{"compound": "SnSiO4", "space_group": "F-43m", "method": "PBE", "bulk elastic modulus [GPa]": 104}
{"compound": "PbPd4Si", "space_group": "Pmmn", "method": "PBE", "atomic volume [Å³/atom]": 17}
{"compound": "Mn2S2Tl", "space_group": "I4/mmm", "method": "PET-OMat-S (machine-learned potential)", "remark": "doubtful: it relaxed to a cell whose proportions differ from the given one's by over 8%", "atomic volume [Å³/atom]": 19}
{"compound": "SrLa4HgSe8", "space_group": "I-4", "method": "PBE+D3(BJ)", "E_form [eV per atom]": -1.9}
{"compound": "RuSi2", "space_group": "Fm-3m", "system": "on the lattice of CoSi2", "method": "PET-OMat-S (machine-learned potential)", "bulk elastic modulus [GPa]": 358}
{"compound": "NaLaTi2O6", "space_group": "P4/mmm", "method": "r2SCAN", "calculated bandgap energy [eV]": 2.4}
{"compound": "Ga4InP3Sb2", "space_group": "Cm", "method": "PBEsol", "atomic volume [Å³/atom]": 24}
{"compound": "Bi2FeAlO6", "space_group": "R3", "system": "+2% uniaxial strain along [0001]", "method": "PW91", "magnetization M [Bohr magnetons per atom]": 0.5}
{"compound": "Ag2NbO6V", "space_group": "Fm-3m", "method": "rSCAN", "E_form [eV per atom]": -1.8}
{"compound": "CdMgGa4O8", "space_group": "F-43m", "system": "+2% biaxial strain in the (001) plane, other dimensions held", "method": "PBE+D3", "remark": "doubtful", "orientationally averaged effective hole mass (harmonic average) [mₑ]": 1.002}
{"compound": "ScAl3N4", "space_group": "Cm", "system": "Cm order with 46% unlike pairs", "method": "PBE", "atomic volume [Å³/atom]": 12}
{"compound": "C7Si5", "space_group": "Cm", "system": "under biaxial strain of -1% in the (010) plane", "method": "r2SCAN", "distance from silicon to the furthest atom in its first coordination sphere [Å]": 2.773, "(010) out-of-plane strain [%]": 0.119}
{"compound": "ZrTiN2", "space_group": "P-6m2", "system": "started as P-6m2", "method": "r2SCAN", "D(E) averaged from about 0.2 eV below to about 0.2 eV above EF [states/eV per atom]": 0.278}
{"compound": "HgNSbZr", "space_group": "P3m1", "method": "PBE", "density [g/cm³]": 6.590, "⟨dNN⟩ [Å]": 2.302, "cell length a [Å]": 4.610}
{"compound": "Ge3N4", "space_group": "I-43d", "method": "PET-OMAD-S (machine-learned potential)", "atomic volume [Å³/atom]": 11}
{"compound": "Ga4PAs3", "space_group": "Cm", "method": "SevenNet-l3i5 (machine-learned potential)", "remark": "without LO-TO splitting", "ω_max(Γ) [cm⁻¹]": 318}
{"compound": "S2W", "space_group": "P6_3/mmc", "system": "under biaxial strain of +2.4% in the (0001) plane", "method": "CHGNet 0.3.0+D3(BJ) (machine-learned potential)", "strain-induced change in total energy [meV atom⁻¹]": 13.36, "avg. in-plane stress (+ = tension) [GPa]": 4.807}
{"compound": "AsGa3P2", "space_group": "Imm2", "method": "PBE", "cell length a [Å]": 3.948, "cell parameter along the b axis [Å]": 11.85, "c-axis length [Å]": 5.586, "density [g/cm³]": 4.398, "⟨dNN⟩ [Å]": 2.399}
{"compound": "rock-salt CdS", "space_group": "Fm-3m", "system": "started as rocksalt", "method": "PBE+D3(BJ)", "energy difference ΔE with respect to the zincblende phase [meV atom⁻¹]": 48.03}
{"compound": "B2NP", "space_group": "R3m", "method": "PBEsol", "single-crystal elastic constant C44 [GPa]": 178.0}
{"compound": "S4TiZr", "space_group": "P-4m2", "method": "SevenNet-l3i5 (machine-learned potential)", "E_form [eV per atom]": -1.1}
{"compound": "infinite-layer CaCuO2", "method": "AM05", "D(E) averaged from about 0.2 eV below to about 0.2 eV above EF [states/eV per atom]": 0.182, "mean carrier speed at the Fermi energy [10⁵ m/s]": 6.506}
{"compound": "YSc2N3", "space_group": "P-3m1", "system": "+1.6% uniaxial strain along [1-100], other dimensions held", "method": "PET-OMAD-S+D3(BJ) (machine-learned potential)", "lowest zone-center optical phonon frequency (negative if imaginary) [cm⁻¹]": 153.2}
{"compound": "HfO8TiZr2", "space_group": "I-4", "system": "+2% uniaxial strain parallel to [110]", "method": "HSE06", "calculated bandgap energy [eV]": 5.0}